Calculated properties

Al3PAsSb (space group No. 21) (ε_[010] = -2%, uniaxial) was studied in HSE06 hybrid DFT, where its theoretical direct band gap equals 1.801 eV.